Calculated properties

## marcasite-type CrSb2
DFT (r2SCAN) results
shear modulus G: 46 GPa
Young's modulus E: 112 GPa

## Au3 Mn1 (space group P63/mmc)
DFT (r2SCAN) results
shear modulus G: 27 GPa
Young's modulus E: 76 GPa

## SrYSi4N7 (space group P63mc)
r2SCAN+rVV10 results
shear modulus G: 113 GPa
Young's modulus E: 283 GPa

## anticotunnite Li2O
DFT (r2SCAN) results
shear modulus G: 51 GPa
Young's modulus E: 126 GPa
measured: Li2O (Fm-3m): Young's modulus = 140 GPa (ceramic)

## AgIn3P2Te2 (space group P-4m2)
r2SCAN+rVV10 results
shear modulus G: 20 GPa
Young's modulus E: 54 GPa

## V2C (space group Pbcn)
DFT (r2SCAN) results
shear modulus G: 125 GPa
Young's modulus E: 323 GPa

## Au1 Ca1 (space group Cmcm)
DFT (r2SCAN) results
shear modulus G: 20 GPa
Young's modulus E: 53 GPa

## Ni2 O6 Sb1 Sc1 (space group R3)
DFT (r2SCAN) results
shear modulus G: 90 GPa
Young's modulus E: 234 GPa

## K1 O2 Sm1 (space group R-3m)
DFT (r2SCAN) results
shear modulus G: 49 GPa
Young's modulus E: 123 GPa

## In3 Nb1 Ti4 (space group Cmmm)
DFT (r2SCAN) results
shear modulus G: 55 GPa
Young's modulus E: 144 GPa

## BaNi2Zn9 (space group I41/amd)
DFT (r2SCAN) results
shear modulus G: 33 GPa
Young's modulus E: 88 GPa

## HfTaV4 (space group F-43m)
DFT (r2SCAN) results
shear modulus G: 16 GPa
Young's modulus E: 48 GPa

## SiF4 (space group I-43m)
DFT (r2SCAN) results
shear modulus G: 4 GPa
Young's modulus E: 10 GPa

## Br2 C3 Ca3 (space group Cmcm)
DFT (r2SCAN) results
shear modulus G: 27 GPa
Young's modulus E: 71 GPa

## C4H6O3N2 (space group P212121)
r2SCAN+D4 results
shear modulus G: 7 GPa
Young's modulus E: 17 GPa

## inverse spinel MgGa2O4 (space group Imma)
r2SCAN+U results
shear modulus G: 101 GPa
Young's modulus E: 259 GPa

## In3 Pt2 (space group P-3m1)
DFT (r2SCAN) results
shear modulus G: 47 GPa
Young's modulus E: 126 GPa

## Ti2Fe4Al3 (space group P-3m1)
DFT (r2SCAN) results
shear modulus G: 105 GPa
Young's modulus E: 258 GPa

## Ca2 Ga1 N1 (space group Cmcm)
DFT (r2SCAN) results
shear modulus G: 34 GPa
Young's modulus E: 83 GPa

## perovskite TbVO3 (space group Pnma)
r2SCAN+U results
shear modulus G: 94 GPa

## Cs2V3O8 (space group P4bm)
DFT (r2SCAN) results
shear modulus G: 22 GPa
Young's modulus E: 56 GPa

## Heusler Ni2VGa
DFT (r2SCAN) results
shear modulus G: 49 GPa
Young's modulus E: 136 GPa

## Hf1 S4 Sr2 (space group Pbca)
r2SCAN+rVV10 results
shear modulus G: 23 GPa
Young's modulus E: 61 GPa

## Lu1 Ni1 O3 (space group Pnma)
DFT (r2SCAN) results
shear modulus G: 93 GPa
Young's modulus E: 243 GPa